DFT results

According to HSE06, SrTlO2Br (P21/m) has a formation energy of -1.64 eV per atom.
According to r²SCAN, intermetallic Zr$_{3}$RhGa$_{5}$ (No. 189) has a formation energy of -0.75 eV per atom.
At the PBEsol level, Pd$_{4}$Te (palladium telluride) (No. 114) shows a formation energy of -0.18 eV per atom.
According to r²SCAN, ordered MgGe$_{0.5}$Si$_{0.5}$O$_{3}$ (No. 9) has a formation energy of -2.74 eV per atom.
At the PET-MAD-S 1.6 (machine-learned potential) level, intermetallic Y$_{3}$Zn$_{2}$Ga (No. 164) shows a formation energy of -0.52 eV per atom.
According to PET-MAD-S 1.6 (machine-learned potential), Cd4At7Cl (P1) has a formation energy of -0.78 eV per atom.
At the r²SCAN level, Ba4Zn3Al (Pmm2) shows a formation energy of -0.20 eV per atom.
At the MACE-MPA-0 (machine-learned potential) level, ordered Hf$_{0.75}$Zr$_{1.25}$Au$_{2}$In (No. 38) shows a formation energy of -0.49 eV per atom.